Simulation summary

volume diffusion of Y in fcc Rh by GGA-PBEsol (remark: the same calculation in r2SCAN missed its lab check) → E(substitutional Y) − E(most stable Y state there) 0.00 eV, substitutional yttrium–rhodium vacancy pair energy relative to the most stable yttrium state there 1.53 eV